[PBEsol ΔSCF on r2SCAN+rVV10 geometries] (101) surface of α-cristobalite SiO₂ with a single-silanol density of 4.9 nm⁻², C atom (bonded to H, 2 C and La; one of 12 alike) of intact adsorbed La(iPrCp)3, θ = 0.61 nm⁻² (remark: not checked against measurements; less sure, as electrons probably drifted into a level that the hole pulls down): core-level C 1s binding-energy shift (relative to C bonded to H, 2 C and La in gaseous La(iPrCp)3, a mean over 12 such atoms) = -0.42 eV
[PBEsol ΔSCF on r2SCAN+rVV10 geometries] HfO₂(1̄11) (monoclinic, clean surface), C atom (bonded to H, 2 C and Co; one of 5 alike) of intact adsorbed CoCp(CO)2, θ = 0.76 nm⁻² (remark: not checked against measurements): core-level C 1s binding-energy shift (relative to C bonded to H, 2 C and Co in gaseous CoCp(CO)2) = -1.18 eV